DFT results

Formula	System	Theory	Remark	Result
α-quartz SiO₂(0001) with a geminal silanol surface concentration of 9.7 × 10¹⁴ cm⁻²	C atom (in C12H33N4Zr; bonded to 2 H, N and C; C-N 1.48 Å, C-C 1.51 Å) of reacted Zr(NEtMe)4 (turned into C12H33N4Zr (with H from the slab, on O)), coverage 0.70 per nm²	HSE06 ΔSCF on r2SCAN+rVV10 geometries	not checked against measurements; other products may be lower	core-level C 1s binding-energy shift (relative to C bonded to 2 H, N and C in gaseous Zr(NEtMe)4) 0.77 eV
Al(acac)(CH₃)(ads) on Ni(111)	acac: acetylacetonate	rev-vdW-DF2	-	nearest surface Ni distance from adsorbate Al 2.44 Å; nearest surface Ni distance from adsorbate C 2.04 Å; nearest surface Ni distance from adsorbate O 2.10 Å; internal Al-C bond length of the adsorbate 1.96 Å; largest C-C bond length inside the adsorbate 1.51 Å; maximum Al-O bond length within the adsorbate 1.85 Å